DFT results

Au3VTe4 in P-42m was studied in DFT (PBEsol), where its formation energy equals -0.03 eV/atom.